Computed values

- Co3Ni4Cu [P4mm]: PET-OMat-S (machine-learned potential) lowest optical phonon at the zone centre (negative if imaginary) 82.17 cm⁻¹
- Ga1 In1 O3 [R3c, No. 161], (0001) in-plane biaxial strain of +1.6%: PBEsol lowest optical phonon at the zone centre (negative if imaginary) 129.9 cm⁻¹
- WC-type MoN, (0001) in-plane biaxial strain of +0.8%: PET-MAD-S 1.6 (machine-learned potential) lowest optical phonon at the zone centre (negative if imaginary) 304.3 cm⁻¹
- Cs2CdF2Cl2 [P4/mmm]: PET-MAD-S 1.6+D3(BJ) (machine-learned potential) lowest optical phonon at the zone centre (negative if imaginary) 46.19 cm⁻¹
- C4 Si3 Sn1 [P4̄3m, No. 215]: PBE lowest optical phonon at the zone centre (negative if imaginary) 217.3 cm⁻¹
- tetradymite-type Sb₂SeTe₂, (0001) in-plane biaxial strain of +1.5%: LDA lowest optical phonon at the zone centre (negative if imaginary) 54.87 cm⁻¹
- Al2 Cu1 Pt1 [P3̄m1, No. 164]: PET-OMAD-S (machine-learned potential) lowest optical phonon at the zone centre (negative if imaginary) 127.7 cm⁻¹
- Ca1 K1 Nb1 O6 Zr1 [F4̄3m, No. 216]: SevenNet-l3i5 (machine-learned potential) lowest optical phonon at the zone centre (negative if imaginary) -171.7 cm⁻¹